Calculated properties

Formula	Space group	Theory	Energy above hull [meV/atom]	Density [g/cm³]	Formation energy with spin-orbit coupling [eV/atom]
AmFrO8S2	P-1, #2	r2SCAN meta-GGA	0.0	4.87	-2.098